Computed values

a shorted capacitor of polar (Pca21) Hf0.5Zr0.5O2 (001) between N-ended TiN(111) electrodes, 8 cation planes thick, ordered alloy, rock-salt TiN strained to fit the film, abrupt single-domain model, polarization counted from cubic fluorite; LDA on r²SCAN+rVV10 geometries (remark: not checked against measurements; an electrode reconstructed); internal electric field along the film normal (positive along the polarization): 8.3 MV/cm